Simulation summary

Cd$_8$O$_2$SeS$_5$ [Pm] was studied in DFT-HSE06, where its Cd$_4$OS$_3$–Cd$_4$OSe$_3$ mixing energy (Pmn21 endmembers as reference) equals 0.277 meV/atom.